| Crystal | Space group | Case | Functional | Remark | Minimum incident H ion energy to transfer the threshold displacement energy (any surviving defect) [eV] | Minimum incident He ion energy to transfer the threshold displacement energy (any surviving defect) [eV] | Minimum incident B ion energy to transfer the threshold displacement energy (any surviving defect) [eV] | Minimum incident F ion energy to transfer the threshold displacement energy (any surviving defect) [eV] | Minimum incident Ar ion energy to transfer the threshold displacement energy (any surviving defect) [eV] | Minimum incident As ion energy to transfer the threshold displacement energy (any surviving defect) [eV] |
|---|---|---|---|---|---|---|---|---|---|---|
| MgO (magnesium oxide) | Fm3̄m | O knock-on, PKA coordinated by 6 Mg, 184-atom supercell, 0 K, recoil direction [0.59 -0.85 -1], 46° from the direction to a bonded neighbor, impact parameter 0.8 Å with the Mg atom 3.5 Å ahead | r2SCAN molecular dynamics | this method missed its lab check in oxides; from the kinematics of one head-on collision with a free atom | 153 | 53.4 | 35.5 | 34.5 | 41.9 | 59.0 |
| GaAs | F-43m | recoiling As atom, bonded to 4 Ga, 144-atom cell at 0 K, kicked about 3° off [111], 68° from pointing at a bonded neighbour, on a line that passes 2.1 Å from the Ga atom 4.2 Å ahead | r2SCAN molecular dynamics | not checked against measurements; from the kinematics of one head-on collision with a free atom | 218 | 59.2 | 25.9 | 17.7 | 12.6 | 11.4 |
| ordered Si₀.₅Ge₀.₅ | F4̄3m | Ge knock-on, [-0.08 -1 -0.75] knock-on in a 144-atom cell at 0 K, 4-fold coordinated by Si, launched 33° from the vector to a bonded neighbour, initial line of flight passing 0.6 Å from the Ge atom 3.9 Å ahead | r2SCAN molecular dynamics | not checked against measurements; the atoms were still rearranging at a trajectory's end; the damage lies in a narrow window, as a stronger kick left none; from the kinematics of one head-on collision with a free atom | 304 | 82.8 | 36.4 | 24.9 | 17.9 | 16.4 |
| Si | Fd-3m | recoiling Si atom, bonded to 4 Si, 144-atom cell at 0 K, kicked along [0.78 0.26 1], 25° from pointing at a bonded neighbour, on a line that passes 0.9 Å from the Si atom 3.7 Å ahead | r2SCAN molecular dynamics | not checked against measurements; may be too low, as the damage wasn't relaxed; from the kinematics of one head-on collision with a free atom | 147 | 45.1 | 24.5 | 20.5 | 20.3 | 24.8 |
| Al₂O₃ (alumina) | - | O knock-on, corundum-type, 4-fold Al coordination, 190-atom cell, T = 0 K, launched along [-0.57 1 -0.43 -0.25] at 48° to the vector to a bonded neighbor, aimed to pass 1.1 Å from the O atom 4.5 Å ahead | r2SCAN molecular dynamics | this method missed its lab check in oxides; from the kinematics of one head-on collision with a free atom | 139 | 48.6 | 32.3 | 31.3 | 38.1 | 53.6 |
| Si3N4 | - | recoiling Si atom, β-Si3N4 structure, bonded to 4 N, 182-atom cell at 0 K, kicked along [0.18 -0.36 0.18 -1], 49° from pointing at a bonded neighbour, on a line that passes 0.8 Å from the Si atom 4.1 Å ahead | r2SCAN molecular dynamics | not checked against measurements; from the kinematics of one head-on collision with a free atom | 482 | 148 | 80.4 | 67.0 | 66.5 | 81.3 |
| Si₂N₂O (disilicon dinitride oxide) | - | N knock-on, sinoite structure, c < b < a, PKA bonded to 3 Si, 200-atom supercell, 0 K, recoil along [0.34 0.45 -1], 51° from the direction to a bonded neighbor, impact parameter 1.3 Å with the Si atom 1.1 Å ahead | r2SCAN molecular dynamics | this method missed its lab check in oxides; from the kinematics of one head-on collision with a free atom | 65.5 | 23.7 | 16.7 | 16.8 | 21.3 | 30.9 |
| Ge (germanium) | Fd3̄m | Ge knock-on, PKA coordinated by 4 Ge, 144-atom supercell, 0 K, recoil direction [-1 -0.52 -0.09], 43° from the direction to a bonded neighbor, impact parameter 1.2 Å with the Ge atom 3.8 Å ahead | r2SCAN molecular dynamics | not checked against measurements; from the kinematics of one head-on collision with a free atom | 304 | 82.8 | 36.4 | 24.9 | 17.9 | 16.4 |
| AlN (aluminum nitride) | P6₃mc | N knock-on, hexagonal wurtzite lattice, struck atom bound to 4 aluminum atoms, cell of 192 atoms at 0 K, knocked in the [0.11 0.08 -0.19 -1] direction, 10° from heading straight for a bonded atom, initial line of flight missing the aluminum atom 1.9 Å ahead by 0.3 Å | r2SCAN molecular dynamics | not checked against measurements; from the kinematics of one head-on collision with a free atom | 196 | 71.0 | 49.9 | 50.2 | 63.9 | 92.5 |
| HfO₂ (hafnium oxide) | - | O knock-on, monoclinic baddeleyite structure, axes a < b < c, β = 99°, bonded to 3 Hf, 192-atom cell at 0 K, kicked along [0.79 -1 0.68], 33° from pointing at a bonded neighbour, on a line that passes 1.0 Å from the O atom 2.6 Å ahead | r2SCAN molecular dynamics | this method missed its lab check in oxides; from the kinematics of one head-on collision with a free atom | 127 | 44.4 | 29.5 | 28.6 | 34.8 | 49.0 |
| SiO₂ (silica) | - | O knock-on, alpha-quartz phase, 2 bonds to Si, simulation cell of 180 atoms at 0 K, initial velocity roughly 3° from [112̄0] and 22° from head-on to a bonded neighbour, O atom 4.9 Å forward along that line and 0.3 Å off it | r2SCAN molecular dynamics | this method missed its lab check in oxides; from the kinematics of one head-on collision with a free atom | 168 | 58.4 | 38.9 | 37.7 | 45.8 | 64.5 |
| SiC (silicon carbide) | F4̄3m | C knock-on, PKA coordinated by 4 Si, 184-atom supercell, 0 K, recoil direction [0.32 -0.48 1], 26° from the direction to a bonded neighbor, impact parameter 0.8 Å with the Si atom 1.7 Å ahead | r2SCAN molecular dynamics | not checked against measurements; from the kinematics of one head-on collision with a free atom | 131 | 49.9 | 37.5 | 39.4 | 52.6 | 78.5 |